Computed values

aqueous [RhCl6]³⁻ (octahedral, singlet) was studied in ωB97M-V/SMD//B3LYP-D4 with no outer waters, where its IAO charge on Rh equals 0.91 e and its mean IAO partial charge on the Cl ligands equals -0.65 e.